{"formula": "the reaction HfHF* → HfF* + H* on Hf/N-terminated HfN(100)", "xc": "harmonic transition-state theory on optB88-vdW//rev-vdW-DF2", "remark": "the same calculation in rev-vdW-DF2 missed its lab check on barriers", "log10 of the forward rate constant in s⁻¹ at 200 °C": -0.6, "log10 of the forward rate constant in s⁻¹ at 300 °C": 1.9, "log10 of the forward rate constant in s⁻¹ at 400 °C": 3.6, "log10 of the reverse rate constant in s⁻¹ at 300 °C, per site at unit coverages": 8.6}
{"formula": "reaction Ta((CH3)3CN)(N(CH3)2)(NH3)* → Ta((CH3)3CN)(N(CH3)2)(NH2)* + H* on N-terminated ε-TaN(10-11)", "xc": "harmonic transition-state theory on optB88-vdW//rev-vdW-DF2", "remark": "the same calculation in rev-vdW-DF2 missed its lab check on barriers", "log10 of the forward rate constant in s⁻¹ at 200 °C": 7.9, "log10 of the forward rate constant in s⁻¹ at 300 °C": 8.7, "log10 of the forward rate constant in s⁻¹ at 400 °C": 9.3, "log10 of the reverse rate constant in s⁻¹ at 300 °C, per site at unit coverages": -4.9}
{"formula": "reaction Al(CH3)3Cl* → Al(CH3)2Cl* + CH3* on Al/Cu-terminated η2-CuAl(001) (axes b < c < a)", "xc": "harmonic transition-state theory on optB88-vdW//rev-vdW-DF2", "remark": "the same calculation in rev-vdW-DF2 missed its lab check on barriers; further bonds break past the saddle", "log10 of the forward rate constant in s⁻¹ at 200 °C": 10.2, "log10 of the forward rate constant in s⁻¹ at 300 °C": 10.5, "log10 of the forward rate constant in s⁻¹ at 400 °C": 10.6, "log10 of the reverse rate constant in s⁻¹ at 300 °C, per site at unit coverages": 4.6}
{"formula": "the reaction Ti(CH3)2Cp2* → Ti(CH2)(CH3)Cp2* + H* on Si-terminated C54-TiSi2(111) precovered with 13.2 H per nm²", "case": "1.82 nm² cell", "xc": "harmonic transition-state theory on optB88-vdW//rev-vdW-DF2", "remark": "the same calculation in rev-vdW-DF2 missed its lab check on clean surfaces' barriers; the surface itself rearranges; the layer rearranges into a lower form than its reference; the layer has a lower arrangement that the search missed; the barrier may be too high, as the path starts above the reactants' lowest state; counts from the reactant's rearranged layer; the top may be too high, as its layer is in a higher form than the reactant's; the search may have missed a lower arrangement of the layer; may include a further rebuilding of the surface; only an estimate, as no saddle converged; may be too fast, as any rise to the separated fragments isn't counted", "log10 of the forward rate constant in s⁻¹ at 200 °C": -9.6, "log10 of the forward rate constant in s⁻¹ at 300 °C": -5.8, "log10 of the forward rate constant in s⁻¹ at 400 °C": -3.1}
{"formula": "Si3H8* → SiH3SiH2SiH2* + H* on Si-terminated IrSi(011) (b < a < c) with 8.9 Cl nm⁻² preadsorbed", "case": "slab area 1.57 × 10⁻¹⁴ cm² per cell", "xc": "harmonic transition-state theory on rev-vdW-DF2", "remark": "this method missed its lab check on clean surfaces' barriers; the saddle has no imaginary mode on a rigid slab; DFT didn't follow the whole path", "log10 of the forward rate constant in s⁻¹ at 200 °C": 7.2, "log10 of the forward rate constant in s⁻¹ at 300 °C": 7.8, "log10 of the forward rate constant in s⁻¹ at 400 °C": 8.2, "log10 of the reverse rate constant in s⁻¹ at 300 °C, per site at unit coverages": -0.9}
{"formula": "reaction MoO(acac)2(OH)* + H* → MoO(acac)2* + H2O* on Mo(111)", "case": "acac: acetylacetonate", "xc": "harmonic transition-state theory on optB88-vdW//rev-vdW-DF2", "remark": "the same calculation in rev-vdW-DF2 missed its lab check on barriers; close to its periodic image, so may depend on the cell's size; the barrier may be far too high, as the path may not begin at the reactant's lowest pose; only an estimate, as no saddle converged", "log₁₀(k1/s⁻¹), forward step, per site with θ = 1 for each adsorbed reactant, T = 200 °C": -16.8, "log₁₀(k1/s⁻¹), forward step, per site with θ = 1 for each adsorbed reactant, T = 300 °C": -11.6, "log₁₀(k1/s⁻¹), forward step, per site with θ = 1 for each adsorbed reactant, T = 400 °C": -7.9}
{"formula": "reaction AlCpCl2* → AlCl2* + (Cp)* on Al-terminated Ni2Al3(10-11)", "xc": "harmonic transition-state theory on RPBE//rev-vdW-DF2", "log10 of the forward rate constant in s⁻¹ at 200 °C": 6.0, "log10 of the forward rate constant in s⁻¹ at 300 °C": 6.8, "log10 of the forward rate constant in s⁻¹ at 400 °C": 7.4, "log10 of the reverse rate constant in s⁻¹ at 300 °C, per site at unit coverages": 6.3, "log10 of the reactive uptake coefficient per gas-surface collision at T = 300 °C": 0.0}
{"formula": "the reaction CH3C(CH2)O* → CH2C(CH2)O* + H* on Pt(111)", "xc": "harmonic transition-state theory on RPBE//rev-vdW-DF2", "log10 of the forward rate constant in s⁻¹ at 200 °C": 1.9, "log10 of the forward rate constant in s⁻¹ at 300 °C": 3.7, "log10 of the forward rate constant in s⁻¹ at 400 °C": 4.9, "log10 of the reverse rate constant in s⁻¹ at 300 °C, per site at unit coverages": 5.1}